Computed values

r²SCAN predicts that magnesium metasilicate post-perovskite has a reflectance at 589 nm of 7.615 %, a refractive index at 589 nm of 1.762, an extinction coefficient at 589 nm of 0.000, a refractive index at 193 nm of 1.971 and an extinction coefficient at 193 nm of 0.051. Experimentally, MgSiO3 (amorphous) has a refractive index of 1.5802 (at 589 nm, glass). HSE gives MgHg4Zn3S8 (P3m1, trigonal) a lattice constant a of 4.026 Å, a lattice constant c of 26.52 Å, a density of 5.706 g/cm³ and a mean distance to the nearest neighbour of 2.425 Å. HSE gives Eu2HgSeTe2 (I4/mmm, tetragonal) (remark: doubtful: it relaxed to a cell whose proportions differ from the given one's by over 8%) a volume of 33 Å³ per atom. GGA-PBEsol gives LaPtO4 (P-1, triclinic) (in the unit cell of LaNiO4) a mean distance to the nearest neighbour of 1.838 Å and a mean distance from the Pt site to its 4 nearest neighbours of 1.917 Å.